{"compound": "orthorhombic Mg2SiSe4", "space_group": "Pnma", "system": "start: r²SCAN", "method": "G0W0 from r²SCAN", "smallest direct energy gap from single-shot GW with r²SCAN orbitals and eigenvalues [eV]": 3.85, "r2SCAN-based G0W0 direct–fundamental gap difference [eV]": 0.00}
{"compound": "orthorhombic Hf3BN", "space_group": "Pnma", "system": "(100) facet", "method": "r2SCAN meta-GGA", "work function Φ [eV]": 3.82}
{"compound": "ScTi2VO6", "space_group": "R-3", "method": "r2SCAN meta-GGA", "crystallographic density D_x [g cm⁻³]": 4.46, "E_coh [eV/atom]": 6.74}
{"compound": "rhombohedral copper(I) hexafluoroarsenate", "space_group": "R-3", "system": "no spin", "method": "r2SCAN meta-GGA", "E_f [eV/atom]": -2.01}
{"compound": "orthorhombic InBiSrBaSeS4", "space_group": "Cmc2_1", "system": "(021) facet", "method": "r²SCAN+rVV10", "remark": "may be polar", "surface energy [J/m^2]": 0.64}
{"compound": "KNbO3", "space_group": "P4mm", "method": "HSE06 hybrid DFT", "calculated minimum direct energy gap [eV]": 3.91, "bandgap calculated with spin–orbit coupling (SOC) [eV]": 2.95, "crystallographic density D_x [g cm⁻³]": 4.61, "ΔE vs. competing phases [meV per atom]": -52, "lab value": "KNbO3 (distorted perovskite, Amm2): density 4.62 g/cm³"}
{"compound": "orthorhombic AlHgSiAs3", "space_group": "C222", "system": "(001) facet", "method": "r²SCAN+rVV10", "surface energy [J/m^2]": 0.64}
{"compound": "La3O4", "space_group": "P-3m1", "system": "(01-16) surface", "method": "r2SCAN meta-GGA", "surface energy [J/m^2]": 0.86}
{"compound": "orthorhombic AgYGe2Se4", "space_group": "Fmm2", "method": "r2SCAN meta-GGA", "crystallographic density D_x [g cm⁻³]": 5.75, "ΔE vs. competing phases [meV per atom]": 68, "E_coh [eV/atom]": 3.88}
{"compound": "hexagonal GaHfNi2", "space_group": "P6_3/mmc", "method": "r2SCAN meta-GGA", "E_f [eV/atom]": -0.62}
{"compound": "monoclinic MgCu2Cs2I3Br3", "space_group": "P2_1/m", "system": "(101) facet", "method": "r²SCAN+rVV10", "ionization potential [eV]": 4.41}
{"compound": "monoclinic Cu4BiK2O8", "space_group": "P2/c", "method": "r2SCAN meta-GGA", "remark": "the magnetic order is undecided", "maximum atomic magnetic moment μ_max [μ_B]": 0.34, "J_s [T]": 0.05, "absolute DOS spin polarization at E_F [%]": 100, "energy advantage of parallel spin alignment over the best alternative arrangement [meV per magnetic atom]": 0.0}
{"compound": "trigonal Al5GaP6", "space_group": "P31m", "method": "DD-r²SCANH with spin-orbit coupling", "E_g^dir − E_g (DD-r2SCANH) [eV]": 0.42}
{"compound": "monoclinic Al2Au6Hf7N5", "space_group": "Cm", "system": "(001) facet", "method": "r2SCAN meta-GGA", "adsorption energy of intact H2O (r²SCAN) [eV]": -0.28}
{"compound": "Fe2Co13", "space_group": "P-1", "method": "r2SCAN meta-GGA", "E_f [eV/atom]": 0.00}
{"compound": "trigonal AlGaSe3", "space_group": "P31c", "method": "r²SCAN+rVV10", "volume [Å^3/atom]": 23.6}
{"compound": "rhombohedral Mn3Zn2O8", "space_group": "R-3m", "method": "r²SCAN+U", "remark": "the magnetic order is undecided", "maximum atomic magnetic moment μ_max [μ_B]": 2.61, "J_s [T]": 0.00, "energy advantage of parallel spin alignment over the best alternative arrangement [meV per magnetic atom]": 0.0}
{"compound": "orthorhombic MnTiSi4", "space_group": "F222", "method": "r2SCAN meta-GGA", "volume [Å^3/atom]": 12.8}
{"compound": "orthorhombic LaO3", "space_group": "Cmcm", "system": "(010) facet", "method": "r2SCAN meta-GGA", "ionization potential [eV]": 5.39}
{"compound": "cubic mercury ferrite", "space_group": "Fd-3m", "method": "r²SCAN+rVV10", "magnetic moment per atom [Bohr magnetons per atom]": 0.00}
{"compound": "Ca10As2S7", "space_group": "P21/c", "system": "(12-1) surface", "method": "r2SCAN meta-GGA", "remark": "perhaps lowered by a distortion", "surface energy [J/m^2]": 0.75}
{"compound": "Pd6Cu4Au6B", "space_group": "Im-3m", "method": "r2SCAN meta-GGA", "modulus of rigidity [GPa]": 42, "Young's modulus E [GPa]": 116}
{"compound": "tetragonal ScLu2Gd2H5O5", "space_group": "I-4m2", "method": "HSE06 hybrid DFT", "calculated bandgap energy [eV]": 4.29}
{"compound": "orthorhombic perovskite RuNdO3", "method": "r2SCAN meta-GGA", "remark": "4f moments left out", "maximum atomic magnetic moment μ_max [μ_B]": 0.57, "J_s [T]": 0.00, "energy advantage of parallel spin alignment over the best alternative arrangement [meV per magnetic atom]": -7}